Calculated properties

According to r²SCAN+U, FeAlAs2O8 [Pmmm] has a formation energy from the elements of -1.86 eV atom⁻¹.
According to r2SCAN meta-GGA, BC2N [R3m] has a volumetric mass density of 3.48 g cm⁻³, a signed distance to the hull of all other phases (positive above) of 281 meV atom⁻¹ and a cohesive energy Ec of 6.96 eV atom⁻¹.
According to DD-r²SCANH with spin-orbit coupling, RbSrCl3 [P4/mmm] has a calculated bandgap energy of 6.97 eV.
According to r2SCAN meta-GGA, ScMgGe [P-62m] has a G-modulus of 54 GPa and a Young's modulus of 131 GPa.
According to r²SCAN+U, KNiO2 [C2/m] has an average volume per atom of 17.2 Å^3/atom.
At the DFT (PBE) level, W2BeB [Amm2] shows a formation energy from the elements of -0.37 eV atom⁻¹.
At the DFT (PBEsol) level, Ti4O5 [I4/m] (compare: mixture) shows a GGA-PBEsol atomic volume of 9.81 Å^3/atom and a formation energy calculated with the PBEsol functional of -2.842 eV atom⁻¹.
According to r²SCAN+rVV10, EuCN2 [Pnnm] has a volumetric mass density of 5.16 g cm⁻³, a signed distance to the hull of all other phases (positive above) of 16 meV atom⁻¹ and a cohesive energy Ec of 5.89 eV atom⁻¹.